| Formula | Symmetry | System | Method | Remark | Result |
|---|---|---|---|---|---|
| AlFeRuTi | F4̄3m, cubic | - | PBEsol+DMFT | - | maximum long-time d-shell magnetic moment in the paramagnetic phase 0.627 μB; largest instantaneous d-shell moment m_inst 1.807 μB; QP mass enhancement 1.499 |
| V₂Ta₂Si₄As₃P | I4mm, tetragonal | - | GGA-PBEsol | - | E_form -0.56 eV per atom |
| BiLa₃S₂ | P3̄m1, trigonal | (112̄0)-oriented surface, 6.4 Å film | GGA-PBEsol | - | surface energy σ 0.98 J/m2 |
| Ba2TiNbO6 | P4/mmm | - | r²SCAN | - | D(E) averaged from about 0.4 eV below to about 0.4 eV above EF 0.208 states/eV per atom |
| Zn₂Cu₂Ca | I4/mmm, tetragonal | - | GGA-PBEsol | - | softest optical mode frequency at q = 0 (negative if unstable) 34.28 cm-1 |
| MoTaS₂Se₂ | P3m1, trigonal | Sb at the Se position (Sb_{Se}) (site 1 of 4), 1 in 12 | vdW-DF-cx | doubtful: it includes the strain energy of another functional's geometry | substitutional energy 2.00 eV |
| AcOBr | P4/nmm | (100) surface, 10.7 Å film | r²SCAN | - | VBM depth below vacuum 5.55 eV |
| SnPd₆Te₂ | P6̄2m, hexagonal | (101̄0)-oriented surface, 19.3 Å film | HSE | - | calculated energy band gap 0.00 eV |
| Y₄C₂Te | P2₁/m, monoclinic | Se at the Te position (Se_{Te}), 1 in 4 | r²SCAN | - | D(E) averaged from about 0.4 eV below to about 0.4 eV above EF 0.475 states/eV per atom |
| NbTaTi₄P₂ | Amm2, orthorhombic | - | MACE-MPA-0 (machine-learned potential) | - | bulk elastic modulus 178 GPa |
| Al₃Ag₇ | P1̄, triclinic | - | GGA-PBEsol | - | mean atomic volume 16.1 Å³ per atom |
| Ni₅Pd | P3̄m1, trigonal | (101̄0)-oriented surface, 4.4 Å film | HSE | - | calculated energy band gap 0.00 eV |
| Al₇Ti | P2/m, monoclinic | Zr at the Ti position (Zr_{Ti}), 1 in 4 | SCAN+rVV10 | doubtful: it includes the strain energy of another functional's geometry | substitutional energy -0.05 eV |
| Zr₃N₂ | Immm, orthorhombic | neutral Zr vacancy (V_{Zr}) (site 1 of 2), 35-atom cell, Zr-rich | GGA-PBEsol | - | defect formation enthalpy ΔHf 4.14 eV |
| Zr2NbSe6 | - | Te substituting for Se (next to 1 Nb and 2 Zr) in a sheet, 1 in 18 | MS0 | doubtful: it includes the strain energy of another functional's geometry | substitutional energy 0.75 eV |
| Ir₈BaP₄ | I4/m, tetragonal | (110)-oriented surface, 14.6 Å film | GGA-PBEsol | - | D(E) averaged from about 0.2 eV below to about 0.2 eV above EF 0.421 states/eV per atom |